DFT results

Sn4Ca24O31S (0 0 1) in P4mm, tetragonal by r²SCAN -> specific surface energy 0.71 J m-2
Gd5Ba2Sb3Te4 (01-18) in R-3m, rhombohedral by r²SCAN -> specific surface energy 0.64 J m-2
Sn2GeO6 (0 2 1) in Pbcn, orthorhombic by r2SCAN+rVV10 -> specific surface energy 1.74 J m-2
AcAsSe (1 0 1) in Pnma, orthorhombic by r²SCAN -> specific surface energy 0.54 J m-2